With transition-state theory on r2SCAN+rVV10, we obtain for the reaction Si-O + HBr → Si-Br + H-O of one molecule with one Si-O bond in amorphous SiO2 with one OH group to six Si (modelled as Si36O75H6) (at one 1.61 Å bond picked as typical, with the attacked Si bonded to 4 O, and the leaving O to 2 Si at an angle of 156° to the bond) (remark: not checked against measurements; the glass is a bond-switching model; no tunnelling or back reaction) a log₁₀ A (pre-exponential factor A in s⁻¹, with zero-point correction, 25 °C) of 11.5, a log₁₀ of the elementary-step rate constant in s⁻¹ once the molecule has reached the bond, at 400 °C of -3.7, a lg r at 400 °C (reaction frequency r per bond in s⁻¹, gas uptake equilibrated at 1 bar) of -10.4, a log₁₀ A (pre-exponential factor A in s⁻¹, with zero-point correction, 400 °C) of 11.6, a log₁₀ of the elementary-step rate constant in s⁻¹ once the molecule has reached the bond, at 900 °C of 2.9 and a lg r at 900 °C (reaction frequency r per bond in s⁻¹, gas uptake equilibrated at 1 bar) of -3.7.
Calculations on the reaction Se-Se + HF → Se-F + H-Se of one molecule with one Se-Se bond in As₂Se₃ (amorphous) (chosen typical bond 2.33 Å, attacked Se 1×Se + 1×As, leaving Se 1×Se + 1×As at 103° to the bond) with transition-state theory on r2SCAN+rVV10 (remark: not checked against measurements; a learned potential made the glass; the highest of 2 saddles; no tunnelling or back reaction) yield a log₁₀ A (pre-exponential factor A in s⁻¹, with zero-point correction, 25 °C) of 13.5, a log₁₀ of the elementary-step rate constant in s⁻¹ once the molecule has reached the bond, at 400 °C of -4.8, a lg r at 400 °C (reaction frequency r per bond in s⁻¹, gas uptake equilibrated at 1 bar) of -7.6, a log₁₀ A (pre-exponential factor A in s⁻¹, with zero-point correction, 400 °C) of 12.8, a log₁₀ of the elementary-step rate constant in s⁻¹ once the molecule has reached the bond, at 900 °C of 2.5 and a lg r at 900 °C (reaction frequency r per bond in s⁻¹, gas uptake equilibrated at 1 bar) of -1.7.
With transition-state theory on r2SCAN+rVV10, we obtain for the reaction Ta-O + CH3OH → Ta-OCH3 + H-O of one molecule with one Ta-O bond in Ta₂O₅ (amorphous) (one representative bond, d(Ta–O) = 2.03 Å, forming ∠Ta–O–Ta = 130° and 135°, attacked Ta bound to 6 O, leaving O to 3 Ta) (remark: not checked against measurements; a learned potential made the glass; other bonds change too; includes the molecule's move from another atom, where it may react more easily; the attacked bond doesn't fully break; no tunnelling or back reaction) a log₁₀ A (pre-exponential factor A in s⁻¹, with zero-point correction, 25 °C) of 14.6, a log₁₀ A (pre-exponential factor A in s⁻¹, with zero-point correction, 400 °C) of 13.7 and a log₁₀ A (pre-exponential factor A in s⁻¹, with zero-point correction, 900 °C) of 13.5.
Calculations on the reaction Ge-Se + H2 → Ge-H + H-Se of one molecule with one Ge-Se bond in GeSe (amorphous) (for cleavage of one representative 2.38 Å bond between the attacked Ge, bound to 2 Se and 2 Ge, and the leaving Se, bridging 2 Ge at 105°) with transition-state theory on r2SCAN+rVV10 (remark: not checked against measurements; a learned potential made the glass; other bonds change too; rough, as the saddle's unstable mode wasn't resolved; no tunnelling or back reaction) yield a log₁₀ A (pre-exponential factor A in s⁻¹, with zero-point correction, 25 °C) of 12.8, a log₁₀ of the elementary-step rate constant in s⁻¹ once the molecule has reached the bond, at 400 °C of 3.3, a lg r at 400 °C (reaction frequency r per bond in s⁻¹, gas uptake equilibrated at 1 bar) of -7.4, a log₁₀ A (pre-exponential factor A in s⁻¹, with zero-point correction, 400 °C) of 12.4, a log₁₀ of the elementary-step rate constant in s⁻¹ once the molecule has reached the bond, at 900 °C of 6.9 and a lg r at 900 °C (reaction frequency r per bond in s⁻¹, gas uptake equilibrated at 1 bar) of -1.4.
Calculations on the reaction Hf-O + NH3 → Hf-NH2 + H-O of one molecule with one Hf-O bond in Hf₂Si₂O₅N₂ (amorphous) (at one 1.89 Å bond picked as typical, with the attacked Hf bonded to 3 O and 2 N, and the leaving O to 1 Si and 1 Hf at an angle of 157° to the bond) with transition-state theory on r2SCAN+rVV10 (remark: not checked against measurements; a learned potential made the glass; the attacked bond doesn't fully break; no tunnelling or back reaction) yield a log₁₀ A (pre-exponential factor A in s⁻¹, with zero-point correction, 25 °C) of 13.7, a log₁₀ A (pre-exponential factor A in s⁻¹, with zero-point correction, 400 °C) of 13.2 and a log₁₀ A (pre-exponential factor A in s⁻¹, with zero-point correction, 900 °C) of 13.0.
Calculations on the reaction B-O + H2 → B-H + H-O of one molecule with one B-O bond in BSG (Si₃₀B₈O₇₂, B:Si = 4:15) (for one 1.38 Å B–O bond selected for low product energy, attacked B coordinated by 3 O, leaving O by 2 B, B–O–B angle 130°) with transition-state theory on r2SCAN+rVV10 (remark: not checked against measurements; the glass is a bond-switching model; no tunnelling or back reaction) yield a log₁₀ A (pre-exponential factor A in s⁻¹, with zero-point correction, 900 °C) of 8.5.
With transition-state theory on r2SCAN+rVV10, we obtain for the reaction Si-O + HBr → Si-Br + H-O of one molecule with one Si-O bond in fluorosilicate glass (SiOF) with 7% F (modelled as Si36F8O68) (at one 1.62 Å bond picked as typical, with the attacked Si bonded to 4 O, and the leaving O to 2 Si at an angle of 150° to the bond) (remark: not checked against measurements; the glass is a bond-switching model; rough, as the saddle's unstable mode wasn't resolved; no tunnelling or back reaction) a log₁₀ A (pre-exponential factor A in s⁻¹, with zero-point correction, 900 °C) of 11.3.
With transition-state theory on r2SCAN+rVV10, we obtain for the reaction Si-Si + HBr → Si-Br + H-Si of one molecule with one Si-Si bond in hydrogenated amorphous silicon carbide (SiC:H) with 42% H (modelled as Si40C44H60) (at one 2.39 Å bond picked as typical, with the attacked Si bonded to 1 H, 2 C and 1 Si, and the leaving Si to 2 C and 2 Si at angles of 95°, 115° and 130° to the bond) (remark: not checked against measurements; the glass is a bond-switching model; the highest of 2 saddles; no tunnelling or back reaction) a log₁₀ A (pre-exponential factor A in s⁻¹, with zero-point correction, 25 °C) of 13.8, a log₁₀ of the elementary-step rate constant in s⁻¹ once the molecule has reached the bond, at 400 °C of -0.5, a lg r at 400 °C (reaction frequency r per bond in s⁻¹, gas uptake equilibrated at 1 bar) of -12.5, a log₁₀ A (pre-exponential factor A in s⁻¹, with zero-point correction, 400 °C) of 13.2, a log₁₀ of the elementary-step rate constant in s⁻¹ once the molecule has reached the bond, at 900 °C of 5.2 and a lg r at 900 °C (reaction frequency r per bond in s⁻¹, gas uptake equilibrated at 1 bar) of -4.7.
Calculations on the reaction Si-C + CH3OH → Si-OCH3 + H-C of one molecule with one Si-C bond in hydrogen-free a-SiOC containing 9 at.% carbon (Si₄₂C₁₀O₆₄ cell) (Si–C site (1.97 Å, chosen for a low product energy): attacked Si bonded to 3 O, 1 C, leaving C to 4 Si, angles 100°, 110°, 111° relative to the bond) with transition-state theory on r2SCAN+rVV10 (remark: not checked against measurements; the glass is a bond-switching model; other bonds change too; the highest of 3 saddles; the H passes by way of another atom; a higher saddle may lie on the way; no tunnelling or back reaction) yield a log₁₀ A (pre-exponential factor A in s⁻¹, with zero-point correction, 900 °C) of 12.3.
Calculations on the reaction Al-O + H2O → Al-OH + H-O of one molecule with one Al-O bond in amorphous LaAlO3 (at one 1.78 Å bond picked as typical, with the attacked Al bonded to 4 O, and the leaving O to 2 Al and 1 La at angles of 114° and 122° to the bond) with transition-state theory on r2SCAN+rVV10 (remark: not checked against measurements; a learned potential made the glass; other bonds change too; includes the molecule's move from another atom, where it may react more easily; no tunnelling or back reaction) yield a log₁₀ A (pre-exponential factor A in s⁻¹, with zero-point correction, 25 °C) of 14.5, a log₁₀ A (pre-exponential factor A in s⁻¹, with zero-point correction, 400 °C) of 13.6 and a log₁₀ A (pre-exponential factor A in s⁻¹, with zero-point correction, 900 °C) of 13.3.
Calculations on the reaction Se-Se + H2S → Se-SH + H-Se of one molecule with one Se-Se bond in amorphous GeSe2 (at one 2.34 Å bond picked for a low transition state, with the attacked Se bonded to 1 Se and 1 Ge, and the leaving Se to 1 Se and 1 Ge at an angle of 102° to the bond) with transition-state theory on r2SCAN+rVV10 (remark: not checked against measurements; a learned potential made the glass; other bonds change too; no tunnelling or back reaction) yield a log₁₀ A (pre-exponential factor A in s⁻¹, with zero-point correction, 25 °C) of 12.6, a log₁₀ of the elementary-step rate constant in s⁻¹ once the molecule has reached the bond, at 400 °C of 0.4, a lg r at 400 °C (reaction frequency r per bond in s⁻¹, gas uptake equilibrated at 1 bar) of -5.3, a log₁₀ A (pre-exponential factor A in s⁻¹, with zero-point correction, 400 °C) of 11.8, a log₁₀ of the elementary-step rate constant in s⁻¹ once the molecule has reached the bond, at 900 °C of 5.0 and a lg r at 900 °C (reaction frequency r per bond in s⁻¹, gas uptake equilibrated at 1 bar) of -0.9.
With transition-state theory on r2SCAN+rVV10, we obtain for the reaction Si-C + HCl → Si-Cl + H-C of one molecule with one Si-C bond in amorphous SiOCN with 11% H (modelled as Si40O40N18C10H14) (at one 1.98 Å bond picked for a low transition state, with the attacked Si bonded to 3 O and 1 C, and the leaving C to 2 H and 2 Si at angles of 101°, 102° and 140° to the bond) (remark: not checked against measurements; the glass is a bond-switching model; a higher saddle may lie on the way; no tunnelling or back reaction) a log₁₀ A (pre-exponential factor A in s⁻¹, with zero-point correction, 25 °C) of 11.3, a log₁₀ of the elementary-step rate constant in s⁻¹ once the molecule has reached the bond, at 400 °C of 7.9, a log₁₀ A (pre-exponential factor A in s⁻¹, with zero-point correction, 400 °C) of 12.0, a log₁₀ of the elementary-step rate constant in s⁻¹ once the molecule has reached the bond, at 900 °C of 9.8 and a log₁₀ A (pre-exponential factor A in s⁻¹, with zero-point correction, 900 °C) of 12.2.
With transition-state theory on r2SCAN+rVV10, we obtain for the reaction Si-H + CH3OH → Si-OCH3 + H2 of one molecule with one Si-H bond in a-Si:H with C_H = 10 at.% (simulation cell: H₁₂Si₁₀₈) (attack on Si at one representative 1.5 Å bond, its nearest-neighbour distances being 1.50 Å to H and 2.33, 2.35 and 2.48 Å to Si, with the outgoing H attached to 1 Si) (remark: not checked against measurements; a learned potential made the glass; other bonds change too; the highest of 2 saddles; no tunnelling or back reaction) a log₁₀ A (pre-exponential factor A in s⁻¹, with zero-point correction, 25 °C) of 12.7, a log₁₀ of the elementary-step rate constant in s⁻¹ once the molecule has reached the bond, at 400 °C of -5.5, a log₁₀ A (pre-exponential factor A in s⁻¹, with zero-point correction, 400 °C) of 12.2, a log₁₀ of the elementary-step rate constant in s⁻¹ once the molecule has reached the bond, at 900 °C of 1.9 and a log₁₀ A (pre-exponential factor A in s⁻¹, with zero-point correction, 900 °C) of 12.0.
Calculations on the reaction Y-O + NH3 → Y-NH2 + H-O of one molecule with one Y-O bond in Y₂Si₂O₇ (amorphous) (one typical site: 2.3 Å bond, attacked Y with 7 O neighbors, leaving O with 4 Y neighbors, angles to the bond 98°, 105° and 125°) with transition-state theory on r2SCAN+rVV10 (remark: not checked against measurements; a learned potential made the glass; other bonds change too; the attacked bond doesn't fully break; no tunnelling or back reaction) yield a log₁₀ A (pre-exponential factor A in s⁻¹, with zero-point correction, 25 °C) of 14.5, a log₁₀ A (pre-exponential factor A in s⁻¹, with zero-point correction, 400 °C) of 13.4 and a log₁₀ A (pre-exponential factor A in s⁻¹, with zero-point correction, 900 °C) of 13.1.
Calculations on the reaction Si-O + HCl → Si-Cl + H-O of one molecule with one Si-O bond in amorphous SiO2 of ordinary density, built by bond switching (at one 1.63 Å bond picked for a low product, with the attacked Si bonded to 4 O, and the leaving O to 2 Si at an angle of 130° to the bond) with transition-state theory on r2SCAN+rVV10 (remark: not checked against measurements; the glass is a bond-switching model; rough, as the saddle's unstable mode wasn't resolved; no tunnelling or back reaction) yield a log₁₀ A (pre-exponential factor A in s⁻¹, with zero-point correction, 900 °C) of 11.8.
Calculations on the reaction Si-O + HBr → Si-Br + H-O of one molecule with one Si-O bond in BPSG with an atomic ratio B:P:Si = 3:2:14 (modeled as Si₂₈B₆P₄O₇₅) (for one representative 1.63 Å Si–O bond, attacked Si coordinated by 4 O, leaving O by 2 Si, Si–O–Si angle 141°) with transition-state theory on r2SCAN+rVV10 (remark: not checked against measurements; the glass is a bond-switching model; no tunnelling or back reaction) yield a log₁₀ A (pre-exponential factor A in s⁻¹, with zero-point correction, 25 °C) of 11.7, a log₁₀ of the elementary-step rate constant in s⁻¹ once the molecule has reached the bond, at 400 °C of -1.7, a lg r at 400 °C (reaction frequency r per bond in s⁻¹, gas uptake equilibrated at 1 bar) of -8.9, a log₁₀ A (pre-exponential factor A in s⁻¹, with zero-point correction, 400 °C) of 11.9, a log₁₀ of the elementary-step rate constant in s⁻¹ once the molecule has reached the bond, at 900 °C of 4.1 and a lg r at 900 °C (reaction frequency r per bond in s⁻¹, gas uptake equilibrated at 1 bar) of -3.0.